First-principles data

| crystal | space group | case | experiment | functional | remark | energy of formation [eV/atom] |
|---|---|---|---|---|---|---|
| Ni2Fe3 | P-3m1 | - | - | LDA | doubtful: it includes the strain energy of another functional's geometry | 0.59 |
| tantalum monocarbide (TaC) | P6_3/mmc | started as wurtzite | TaC (Fm-3m): formation enthalpy -143.6 kJ/mol (298 K) | LDA | - | -0.45 |
| SnSi6C3 | R3m | - | - | HSE06 | doubtful: it includes the strain energy of another functional's geometry | 0.24 |
| CoNiSi2 | P21/m | - | - | r2SCAN+rVV10 | doubtful: it includes the strain energy of another functional's geometry | -0.40 |
| Ni4PtSr | P-6m2 | - | - | SevenNet-l3i5 (machine-learned potential) | - | -0.17 |
| AuBa2P | R3m | - | - | N12 | - | -0.71 |
| Mo2VSiN2 | P4mm | - | - | r²SCAN | - | -0.28 |
| CoIrMnGe | F-43m | - | - | PBEsol | - | -0.21 |
| InGa2Al4N7 | R3m | - | - | PET-MAD-S 1.6 (machine-learned potential) | - | -1.09 |
| Ru3Ti5 | Im-3m | - | - | WC | - | -0.53 |
| CuPtZr4 | I422 | - | - | OFR2 | - | -0.47 |
| PtRuW2 | P4/mmm | - | - | LDA | - | -0.19 |
| LaFCl2 | P6_3/mmc | - | - | rev-vdW-DF2 | - | -3.18 |
| RbOsF6 | R-3m | - | - | MS-B86bl | - | -1.97 |
| Mo2ZrSiC4 | P3m1 | - | - | PET-OMAD-S (machine-learned potential) | - | 0.14 |
| ordered Pt2AgIn0.5Ga0.5 | P4/mmm | - | - | r²SCAN | - | -0.36 |
| ZrAuGa | P63/mmc | - | - | optB88-vdW | - | -0.58 |
| CdHg3Zn4Se8 | P3m1 | - | - | LDA | doubtful: it includes the strain energy of another functional's geometry | -0.42 |
| PtLuCd2 | Cmcm | - | - | r2SCAN+SOC | - | -0.65 |
| PtRhScMg | F-43m | - | - | OFR2 | - | -0.94 |
| UPt2Ge2 | P4/nmm | - | - | HSE06 | doubtful: it includes the strain energy of another functional's geometry | -0.94 |
| ZnSn2Pb3Te6 | C2/m | - | - | MACE-MPA-0 (machine-learned potential) | - | -0.33 |
| Cu2La3 | I4/mmm | - | - | PBEsol | - | -0.06 |
| Ni3PtAu2Cu9 | Cm | - | - | HSE06 | doubtful: it includes the strain energy of another functional's geometry | 0.02 |
| Zr2GeSb3 | P-4m2 | - | - | HSE06 | doubtful: it includes the strain energy of another functional's geometry | -0.69 |
| lithium superoxide (LiO2) | P4_2/mnm | - | - | HSE06 | - | -0.52 |
| Nb6HfC2N5 | Imm2 | - | - | r²SCAN | - | -1.11 |
| CoPtNi3Al5 | I4/mmm | - | - | r²SCAN | - | -0.73 |
| Sc2GaAlN4 | I-4 | - | - | LDA | doubtful: it includes the strain energy of another functional's geometry | -1.51 |
| LiHg2GaTe4 | I-42m | - | - | PBEsol | - | -0.36 |
| Zn3RhHf2 | P4mm | - | - | PET-MAD-S 1.6 (machine-learned potential) | - | -0.35 |
| InAuAgBa2 | Pmmn | - | - | SCAN+rVV10 | doubtful: it includes the strain energy of another functional's geometry | -0.60 |